Computed values

Formula, System, Method, Remark, Result
bare TiN(100), "reaction Hf(MeCp)2Me(OMe) → Hf(MeCp)2(OMe)* + Me* (Hf(MeCp)2Me(OMe) = methoxo(methyl)bis(methylcyclopentadienyl)hafnium), 1.16 nm² cell, gas at 10 Pa", transition-state theory on optB88-vdW//r2SCAN+rVV10, "r2SCAN+rVV10 missed its lab check on sticking probabilities; a higher saddle may lie on the way; crowded by its periodic images; the product can fall back, so it assumes a further step that takes 1 s", "log10(net TOF / s⁻¹) at 150 °C, without competing reactions 0.7; log10(net TOF / s⁻¹) at 250 °C, without competing reactions -2.7; log10(net TOF / s⁻¹) at 350 °C, without competing reactions -5.0; log10(net TOF / s⁻¹) at 450 °C, without competing reactions -6.6"
amorphous Si₃N₄ with surface densities of 4.3 NH₂ and 4.3 NH per nm², "reaction N-H* + MoCl5 → N-MoCl4* + HCl at a full inhibitor layer of butanoic acid (bound by nPrCOOH + NH2* → C4H7O2* + NH3; 4.3 per nm²), 1.16 nm² cell, gas at 10 Pa", transition-state theory on HSE06-D3(BJ)//r2SCAN+rVV10, "not checked against measurements; from a constrained structure, not a true saddle; its edge-sharing tetrahedra may be unusually reactive; its electronic state is in doubt; one patch of a glass that a learned potential made; the separated products may be too high; the slab has a lower form; with estimated vibrations", "log10(net TOF / s⁻¹) at 250 °C, without competing reactions -12.8; log10(net TOF / s⁻¹) at 400 °C, without competing reactions -10.4; log10(net TOF / s⁻¹) at 550 °C, without competing reactions -8.9"
Cu(111) (clean surface), "reaction Hf(NMe2)4 → C8H23HfN4* + H* (by C-H scission; Hf(NMe2)4 = tetrakis(dimethylamido)hafnium) at a full inhibitor layer of pyridine (bound by pyridine → C5H4N* + ½ H2; 4.7 per nm²), less one molecule per cell,, 1.48 nm² cell, gas at 10 Pa", transition-state theory on r2SCAN+rVV10, "not checked against measurements; a product has no bond to the surface, and might desorb; assumes that the H is carried off; from a constrained structure, not a true saddle; with estimated vibrations", "log10(net TOF / s⁻¹) at 150 °C, without competing reactions -11.1; log10(net TOF / s⁻¹) at 250 °C, without competing reactions -10.0; log10(net TOF / s⁻¹) at 350 °C, without competing reactions -9.3"
bare (001) face of TiSi₂ in the C54 structure (Strukturbericht notation), "reaction MoO2Cl2 → MoO2Cl* + Cl*, 1.57 nm² cell, gas at 10 Pa", transition-state theory on optB88-vdW//r2SCAN+rVV10, "r2SCAN+rVV10 missed its lab check on sticking probabilities; no saddle was found; other bonds change too; the product can fall back, so it assumes a further step that takes 1 s; the slab has a lower form", "log10(net TOF / s⁻¹) at 150 °C, without competing reactions 0.5; log10(net TOF / s⁻¹) at 250 °C, without competing reactions 0.6; log10(net TOF / s⁻¹) at 350 °C, without competing reactions 0.6; log10(net TOF / s⁻¹) at 450 °C, without competing reactions 0.6"